First-principles data

DFT-r2SCAN predicts that C in an interstitial position in tantalum mononitride in #187 (another low site, C takes a site of N and pushes that atom out, C next to 1 N, host N displaced off the lattice sites, 0.61 Å from the nearest ideal N site) has a shortest C-N interatomic distance of 1.30 Å.